Q: What does DFT-r2SCAN give for hexagonal La3AgAl3Ge2 [P-62m]?
A: The Bader volume averaged over La sites is 23.1 Å^3, the Bader volume averaged over Ag sites is 26.0 Å^3, the Bader volume averaged over Al sites is 18.9 Å^3 and the Bader volume averaged over Ge sites is 29.0 Å^3.

Task: estimate the DFT-r2SCAN result for orthorhombic Tl2Ni3S4 [Fmmm].
Answer: Bader volume averaged over Tl sites 28.9 Å^3, Bader volume averaged over Ni sites 12.2 Å^3 and Bader volume averaged over S sites 23.1 Å^3

Q: What does DFT-r2SCAN give for orthorhombic Y3Au2Ga3 [Cmcm]?
A: The Bader volume averaged over Y sites is 16.4 Å^3, the Bader volume averaged over Au sites is 27.9 Å^3 and the Bader volume averaged over Ga sites is 22.1 Å^3.

Q: What does DFT-r2SCAN give for Zn2Ga4Al5 [P-1]?
A: The Bader volume averaged over Zn sites is 17.5 Å^3, the Bader volume averaged over Ga sites is 19.8 Å^3 and the Bader volume averaged over Al sites is 14.0 Å^3.

Task: estimate the DFT-r2SCAN result for orthorhombic Ca2LaRh [Cmcm].
Answer: Bader volume averaged over Ca sites 21.0 Å^3, Bader volume averaged over La sites 42.4 Å^3 and Bader volume averaged over Rh sites 43.4 Å^3

Q: What does DFT-r2SCAN give for tetragonal AuGaAl [P42/mmc]?
A: The Bader volume averaged over Au sites is 31.0 Å^3, the Bader volume averaged over Ga sites is 15.6 Å^3 and the Bader volume averaged over Al sites is 8.3 Å^3.

Q: What does DFT-r2SCAN give for Ca3Ga8Al3 [Immm]?
A: The Bader volume averaged over Ca sites is 13.9 Å^3, the Bader volume averaged over Ga sites is 22.4 Å^3 and the Bader volume averaged over Al sites is 16.6 Å^3.

Task: estimate the r2SCAN+rVV10 result for rhombohedral LiTlPb2Cl6 [R3].
Answer: Bader volume averaged over Li sites 4.0 Å^3, Bader volume averaged over Tl sites 31.9 Å^3, Bader volume averaged over Pb sites 24.6 Å^3 and Bader volume averaged over Cl sites 33.7 Å^3

Task: estimate the r2SCAN+rVV10 result for triclinic C9H4Cl3IO [P-1].
Answer: Bader volume averaged over C sites 10.3 Å^3, Bader volume averaged over H sites 5.5 Å^3, Bader volume averaged over O sites 13.0 Å^3, Bader volume averaged over I sites 42.3 Å^3 and Bader volume averaged over Cl sites 29.6 Å^3

Q: What does DFT-r2SCAN give for orthorhombic NbNiRu [Amm2]?
A: The Bader volume averaged over Nb sites is 12.8 Å^3, the Bader volume averaged over Ni sites is 12.5 Å^3 and the Bader volume averaged over Ru sites is 16.4 Å^3.

Task: estimate the DFT-r2SCAN result for orthorhombic Nb3V3B4 [Amm2].
Answer: Bader volume averaged over Nb sites 12.9 Å^3, Bader volume averaged over V sites 10.4 Å^3 and Bader volume averaged over B sites 10.7 Å^3

Q: What does DFT-r2SCAN give for orthorhombic Pd2Cu2Zn7 [Imm2]?
A: The Bader volume averaged over Pd sites is 17.9 Å^3, the Bader volume averaged over Cu sites is 13.1 Å^3 and the Bader volume averaged over Zn sites is 13.0 Å^3.

Task: estimate the DFT-r2SCAN result for tetragonal LaRuPtGe2 [P4/nmm].
Answer: Bader volume averaged over La sites 20.8 Å^3, Bader volume averaged over Ru sites 19.3 Å^3, Bader volume averaged over Pt sites 23.6 Å^3 and Bader volume averaged over Ge sites 15.7 Å^3

Task: estimate the r2SCAN+rVV10 result for monoclinic UAsSe4 [P2/m].
Answer: Bader volume averaged over U sites 19.7 Å^3, Bader volume averaged over As sites 17.7 Å^3 and Bader volume averaged over Se sites 31.9 Å^3

Task: estimate the r2SCAN+U result for tetragonal Ti15TaO32 [P-4m2].
Answer: Bader volume averaged over Ti sites 6.9 Å^3, Bader volume averaged over Ta sites 9.1 Å^3 and Bader volume averaged over O sites 13.8 Å^3

Task: estimate the DFT-r2SCAN result for SrLa3Rh8 [R3m].
Answer: Bader volume averaged over Sr sites 16.0 Å^3, Bader volume averaged over La sites 19.7 Å^3 and Bader volume averaged over Rh sites 18.7 Å^3